Simulation summary

crystal, space group, system, measured, theory, remark, result
CdHg₄SeS₄, "P1, no. 1", -, -, LDA, doubtful: it includes the strain energy of another functional's geometry, "E_mix (ref. CdHg₄Se₅ and CdHg₄S₅, both I4̄) 2.040 meV atom⁻¹"
Pb6S2Se3Te, P3m1, "neutral Se-on-S antisite (site 1 of 2), 36-atom cell, from the pure elements", -, r2SCAN, -, formation enthalpy 0.01 eV
Pt-In compound PtIn₂, "Fm3̄m, no. 225", "point defect Cu_In, substituted fraction x = 1/16", -, r2SCAN, -, "length of lattice vector a 6.371 Å; ⟨dNN⟩ (dopant site, 4-fold coordination) 2.746 Å; atomic volume change ΔΩ/Ω0 -1.536 %"
LaCoGa6, P4/mmm, "neutral Ga-on-La antisite, 32-atom cell", -, N12, -, density of states within about 0.4 eV of the Fermi energy 0.482 states/eV per atom
SrLaTi₂O₆ (strontium lanthanum titanium oxide), "Pmn2₁, no. 31", "point defect C_O (site 3 of 4), substituted fraction x = 1/24", -, HSE06, doubtful: it includes the strain energy of another functional's geometry, energy of substitution 5.07 eV
CuAlTe2, I-42d, "In substituting for Al, 1 in 8", undoped CuAlTe2 (I-42d): band gap = 2.06 eV, evGW@r2SCAN, -, calculated maximum gap around the Fermi energy 1.673 eV; calculated HOMO-LUMO gap 1.673 eV
Ga₂TeS, -, atomically thin sheet, -, LDA, -, IP 5.69 eV
Ti-Mo-Cu compound TiMoCu, "P4/nmm, no. 129", "point defect Ta_Ti, substituted fraction x = 1/8", -, HSE06, -, density of states within about 0.4 eV of the Fermi energy 0.385 states/eV per atom
In6N5As, P31m, "neutral As-on-In antisite (site 2 of 3), 36-atom cell", -, r2SCAN, -, calculated HOMO-LUMO gap 0.000 eV
K₄Cu₂SbBi, "Amm2, no. 38", "point defect Zn_Cu, substituted fraction x = 1/8", -, r2SCAN+rVV10+SOC, doubtful: it includes the strain energy of another functional's geometry, energy of substitution 0.19 eV
Chevrel-phase Mo₆BiSe₈, -, "point defect W_Mo, substituted fraction x = 1/12", -, PBEsol, -, energy of substitution 0.50 eV
BaPdN (barium palladium nitride), "P4₂/mmc, no. 131", "neutral point defect V_N, 24-atom host supercell, chemical potentials taken from the elemental phases", -, HSE06, doubtful: it includes the strain energy of another functional's geometry, formation enthalpy 1.04 eV